Simulation summary

## amorphous hydrogenated silicon-rich nitride (SiN:H) with 13 atomic percent hydrogen (simulation cell Si52N56H16), reaction Si-H + HF → Si-F + H2 of one molecule with one Si-H bond, at one 1.49 Å bond picked for a low transition state, with the attacked Si bonded to 1 H, 2 N and 1 Si, and the leaving H to 1 Si, in the product
r2SCAN+rVV10 results
remark: the glass is a bond-switching model
net charge on the attacked Si by Bader partitioning: 2.35 e
Bader charge q of the F from the incoming molecule: -0.86 e

## β-Si3N4, C_N-C_Si, charge +2, C1 but nearly Cs symmetry, local vibrational mode: the 2nd highest of 3
DFT-r2SCAN results
fractional contribution to the mode's kinetic energy from the defect carbon atom whose nearest nitrogen neighbour is closer: 0.61
kinetic energy distribution (KED) fraction for the more strongly contributing of 2 N atoms located 1.37 Å from the defect C: 0.16
mode kinetic energy fraction on N at 1.37 Å from the defect C atom (lower value of 2 such neighbors): 0.15
angle between the c axis and the displacement of the defect C atom with the shorter nearest-N distance: 0 degrees

## TiN(100) (clean surface), reaction toluidine → C7H8N* + H* (by C-H scission, on the surface's metal atoms; toluidine = p-toluidine), supercell area of 1.16 nm²
r2SCAN+rVV10 results
remark: this method missed its lab check on barriers
activation barrier from the adsorbed state: 1.55 eV
ETS − E(separated reactants): 0.03 eV

## Mo5Si3 (I4/mcm), no deviation from stoichiometry
PBEsol + transition-state theory with r2SCAN vibrations results
remark: the same calculation in r2SCAN missed its lab check on diffusion in compounds; a lower path may exist
Ea of Mo net-transport diffusivity (not tracer) at 300 °C, ⊥ c: 5.67 eV
log10 of the mass-transport (not tracer) diffusion coefficient of Mo in cm²/s at 100 °C in the basal plane: -75.9
log10 of the mass-transport (not tracer) diffusion coefficient of Mo in cm²/s at 300 °C in the basal plane: -49.3
log10 of the mass-transport (not tracer) diffusion coefficient of Mo in cm²/s at 400 °C in the basal plane: -41.9

## reaction TiCpCl2* + AlH3Cl* → TiHCpCl2* + AlH2Cl* on Al-terminated Al3Ti(110)
harmonic transition-state theory on optB88-vdW//rev-vdW-DF2 results
remark: the same calculation in rev-vdW-DF2 missed its lab check on barriers; only an estimate, as no saddle converged
common logarithm of the rate constant of the forward reaction in s⁻¹ per site, at 200 °C and unit coverages: 9.8
common logarithm of the rate constant of the forward reaction in s⁻¹ per site, at 300 °C and unit coverages: 10.4
common logarithm of the rate constant of the forward reaction in s⁻¹ per site, at 400 °C and unit coverages: 10.8
base-10 logarithm of the per-site reverse rate constant in s⁻¹ at 300 °C and unit coverages: 8.7

## gaseous InMe2(tBu)⁻, doublet, anion of: (tert-butyl)dimethylindium
ωB97X-D3(BJ) results
ZPE: 5.138 eV

## gaseous Nb(NtBu)Cl, name: (tert-butylimido)chloroniobium
r2SCAN-D4//ωB97X-D3(BJ) results
remark: the singlet is spin-contaminated, so the true gap is probably about twice this
electronic energy difference (singlet minus triplet): 0.22 eV

## N + Ba system (two neutral atoms in free space), lowest electronic state found, relative to the separated-atom limit
scalar-relativistic LDA results
remark: not checked against measurements
pair potential V(r) at r = 0.5 Å: 776.6 eV
pair potential V(r) at r = 0.6 Å: 441.9 eV
pair potential V(r) at r = 0.7 Å: 267.6 eV
pair potential V(r) at r = 0.8 Å: 167.4 eV
pair potential V(r) at r = 0.9 Å: 103.6 eV
pair potential V(r) at r = 1 Å: 62.17 eV